Computed values

RuRhCoAl in P3m1
functional: GGA-PBEsol
elastic constant C12: 136.3 GPa
elastic constant C13: 141.9 GPa
elastic constant C33: 440.4 GPa
elastic constant C44: 95.37 GPa
largest spin moment on one atom: 1.727 μB
Poisson's ratio (Hill average): 0.284

RuFeRhGa in F-43m
functional: GGA-PBEsol
elastic constant C12: 184.2 GPa
elastic constant C44: 133.2 GPa
largest spin moment on one atom: 3.085 μB
Poisson's ratio (Hill average): 0.304
longitudinal speed of sound in a polycrystal: 5.988 km/s
transverse speed of sound in a polycrystal: 3.179 km/s